TiSiC2 (P3m1), +1% uniaxial strain along [1-100] / MACE-MPA-0 (machine-learned potential) / total energy per atom referenced to zero strain: 0.539 meV/atom / uniaxial stress (+ tensile, − compressive): 1.441 GPa
InP, +1.5% biaxial strain in the (001) plane / PBEsol / total energy per atom referenced to zero strain: 3.026 meV/atom / average in-plane stress (tensile positive): 1.269 GPa